DFT results

compound & symmetry & theory & refractive-index anisotropy Δn at 589 nm (when below the direct energy gap) & real part of the refractive index at 589 nm (provided the direct gap exceeds the photon energy) \\
\hline
CsBrCl4 & P-1 & r2SCAN+rVV10 with independent particles and HSE06's gap, at 589 nm & 0.784 & 2.06 \\
tritin tetraoxide & Pccn & r2SCAN with independent particles and HSE06's gap, at 589 nm & 0.109 & 2.30 \\
HgCd2Br6 & P-31m & r2SCAN+rVV10 with independent particles and HSE06's gap, at 589 nm & 0.028 & 2.15 \\
Cd2BF4As & P2_12_12_1 & r2SCAN+rVV10 with independent particles and HSE06's gap, at 589 nm & 0.176 & 2.15 \\